Calculated properties

PBEsol run on rhombohedral Cs3K2AgSb2 in R-3m, No. 166, -4.5% biaxial strain in the (0001) plane finished: lowest ω_opt(Γ) (< 0 if imaginary) = 43.03 cm⁻¹
MACE-MPA-0+D3(BJ) (machine-learned potential) run on ZnIn2GeO6 in P-3m1, on the lattice of ZnGa2GeO6 finished: lowest ω_opt(Γ) (< 0 if imaginary) = -61.42 cm⁻¹
r²SCAN run on monoclinic KAgO2 in C2/c, No. 15, +1.5% biaxial strain in the (001) plane, other dimensions held finished: average distance from each atom to its closest neighbor = 2.182 Å, min. K–1NN distance = 2.714 Å, first-shell K bond distance (max.) = 2.986 Å
r²SCAN+D3(BJ) run on monoclinic FrAgCu2Se2 in C2/m, No. 12, +2% biaxial strain in the (010) plane finished: lowest ω_opt(Γ) (< 0 if imaginary) = 40.96 cm⁻¹, average high-frequency dielectric constant = 4.865, directionally averaged long-wavelength refractive index = 2.206
HSE06 run on rhombohedral LaNiCuGa in R3m, No. 160, +3% uniaxial strain along [1-100] finished: computed band gap = 0.00 eV
PBEsol run on TaCo2Al in Fm-3m, -2.25% biaxial strain in the (001) plane finished: lowest ω_opt(Γ) (< 0 if imaginary) = 198.2 cm⁻¹
MACE-MPA-0 (machine-learned potential) run on trigonal SrIrRhO6 in P312, No. 149 finished: lowest ω_opt(Γ) (< 0 if imaginary) = 93.68 cm⁻¹
r²SCAN+rVV10 run on monoclinic HgSbO2F in P21/m, No. 11 finished: lowest ω_opt(Γ) (< 0 if imaginary) = 35.22 cm⁻¹
HSE06+BSE run on tetragonal Rb2AsOF5 in I4mm, No. 107, +1% biaxial strain in the (110) plane, other dimensions held finished: binding energy of the first direct exciton = 2.962 eV
r²SCAN run on tetragonal Cs2SbO3F in I4mm, No. 107 finished: lowest ω_opt(Γ) (< 0 if imaginary) = 74.47 cm⁻¹, average high-frequency dielectric constant = 3.475, directionally averaged long-wavelength refractive index = 1.864, refractive index difference ne − no = -0.159
r²SCAN run on gamma-TaNO, -0.8% biaxial strain in the (001) plane finished: first-shell Ta bond distance (max.) = 2.312 Å, out-of-plane strain ε⊥ for the (001) orientation = 0.493 %
rev-vdW-DF2 run on L12-ordered Au3Cu finished: D(E) averaged from about 0.4 eV below to about 0.4 eV above EF = 0.287 states/eV per atom
PBEsol run on paramontroseite vanadium dioxide in Pnma, No. 62 finished: lowest ω_opt(Γ) (< 0 if imaginary) = 55.35 cm⁻¹
PBEsol run on MgSe in R3m (remark: without LO-TO splitting) finished: ω_max(Γ) = 308 cm⁻¹
PET-MAD-S 1.6 (machine-learned potential) run on tetragonal Ba2Zn2AsSbF2 in P4mm, No. 99 (remark: without LO-TO splitting) finished: ω_max(Γ) = 255 cm⁻¹
r²SCAN run on tetragonal Ti3Co2Cu in P4/mmm, No. 123, +1.5% biaxial strain in the (001) plane (remark: without LO-TO splitting) finished: ω_max(Γ) = 290 cm⁻¹